Calculated properties

Ru (P63/mmc, hexagonal), pair of substitutional silicon (replacing ruthenium) and interstitial oxygen atoms, separated by 3.19 Å, 2 host atoms adjacent to both, 4 Ru around O, 96-site supercell by DFT (r2SCAN) (remark: not checked against measurements; may not be converged with the k-mesh) → binding energy (positive if they attract) -0.024 eV
Mo (Im-3m, cubic), substitutional Ti-S pair (both on Mo sites), supercell of 108 sites, pair distance 4.30 Å, ideal sites 4.46 Å apart, 2 shared host neighbours by PBEsol on rescaled r2SCAN geometries (remark: the same calculation in r2SCAN missed its lab check on indium's pairs in Cu and Ag) → binding energy (positive if they attract) -0.013 eV
NiSi (Pnma, orthorhombic), pair of off-center substitutional C atoms on Ni sites, MnP structure type, 96-site cell, pair separation 2.78 Å (site separation 2.65 Å), no common host neighbour, one C with 3 Si and 1 Ni neighbours, the other C with 4 Si neighbours by RPBE on rescaled r2SCAN geometries (remark: not checked against measurements; may include binding to the vacancy beside C; the interaction reaches far, so further shells and periodic images may matter) → binding energy (positive if they attract) 0.769 eV
AlRu (Pm-3m, cubic), pair of substitutional manganese atoms on the Al sublattice, CsCl type, 108-site supercell, r = 5.18 Å (lattice-site distance 5.17 Å), 1 common host neighbour, ferromagnetic configuration by PBEsol on rescaled r2SCAN geometries (remark: not checked against measurements; the lone Mn would take another site where the host is poor in Ru) → binding energy (positive if they attract) -0.018 eV
one Sc atom on free-standing graphene with a divacancy whose 4 rim atoms are replaced by N and O in turn by RPBE on r2SCAN+rVV10 geometries (remark: the same calculation in r2SCAN+rVV10 missed its lab check) → binding energy (at its deepest site, against the free atom, positive if bound) 4.18 eV, energy relative to the free atom (at the transition state for passing through) -3.45 eV, energy relative to an adatom on the pristine sheet (at its deepest site) -3.32 eV, energy relative to an adatom on the pristine sheet (at the transition state for passing through) -2.59 eV
AlNi (Pm-3m, cubic), F-O pair (both atoms off-center substitutionals on Ni sites), structure type: CsCl, supercell size: 108 sites by RPBE on rescaled r2SCAN geometries (remark: not checked against measurements; may include binding to the vacancies beside the guests; the two sharing one site, which wasn't tried, may be lower; the interaction reaches far, so further shells and periodic images may matter) → binding energy (of the most stable configuration found, positive if they attract) 0.989 eV
Ir (Fm-3m), H-N pair (interstitial H and interstitial N), 108-site supercell, 2.20 Å apart, sharing no host neighbours, H beside 3 Ir, N beside 4 Ir by DFT (r2SCAN) (remark: not checked against measurements) → binding energy (positive if they attract) 0.074 eV
Al2Cu (I4/mcm, tetragonal), pair of substitutional tungsten (replacing aluminum) and interstitial oxygen atoms, θ phase, supercell of 96 sites, pair separation 3.90 Å, no common host neighbour, O coordinated by 4 Al by PBEsol on rescaled r2SCAN geometries (remark: not checked against measurements; the interaction reaches far, so further shells and periodic images may matter) → binding energy (positive if they attract) -0.081 eV